Computed values

According to r2SCAN+rVV10, amorphous C70Si23H7 at 2.629 g/cm³ (remark: a learned potential made the glass) has a calculated pressure of 3.5 GPa. According to r2SCAN+rVV10, amorphous B55Si24N21 at 2.446 g/cm³ (remark: a learned potential made the glass; the alloy has partly unmixed) has a calculated pressure of -2.0 GPa. According to r2SCAN+rVV10, a-Si0.392C0.486N0.122:H (26 at.% H, ρ = 1.934 g/cm³) (remark: a learned potential made the glass) has a calculated pressure of -3.1 GPa. At the r2SCAN+rVV10 level, amorphous silicon-oxygen (93 at.% Si and 7 at.% O, ρ = 2.329 g/cm³) (remark: a learned potential made the glass) shows a calculated pressure of 0.8 GPa. At the r2SCAN+rVV10 level, amorphous Si72H23N5 at 2.195 g/cm³ (remark: a learned potential made the glass) shows a calculated pressure of 2.8 GPa. At the r2SCAN+rVV10 level, a-SiC0.111 (ρ = 2.368 g/cm³) (remark: a learned potential made the glass) shows a calculated pressure of -1.2 GPa. At the r2SCAN+rVV10 level, amorphous Si85H8C7 at 2.114 g/cm³ (remark: a learned potential made the glass) shows a calculated pressure of -2.6 GPa. According to r2SCAN+rVV10, a-Si:H (43 at.% H, ρ = 1.706 g/cm³) (remark: a learned potential made the glass) has a calculated pressure of 0.7 GPa. At the r2SCAN+rVV10 level, amorphous B61C21N18 at 2.033 g/cm³ (remark: a learned potential made the glass) shows a calculated pressure of -4.2 GPa. According to r2SCAN+rVV10, a-Si0.838C0.075N0.088:H (20 at.% H, ρ = 2.205 g/cm³) (remark: a learned potential made the glass; the alloy has partly unmixed) has a calculated pressure of 1.0 GPa. According to r2SCAN+rVV10, a-SiB0.186C0.243 (ρ = 2.314 g/cm³) (remark: a learned potential made the glass) has a calculated pressure of -4.1 GPa. At the r2SCAN+rVV10 level, a-SiC0.72N0.28 (ρ = 2.302 g/cm³) (remark: a learned potential made the glass) shows a calculated pressure of -9.3 GPa.